Simulation summary

HSE06, on the structure from r2SCAN, of the electrons alone, at long wavelengths run on LaMgGaO4 in Pnma finished: HSE06 birefringence = 0.024, HSE06 refractive index = 1.828
HSE06, on the structure from r2SCAN, of the electrons alone, at long wavelengths run on SrCa(O2)2 in P4/mmm finished: HSE06 birefringence = 0.085, HSE06 refractive index = 1.736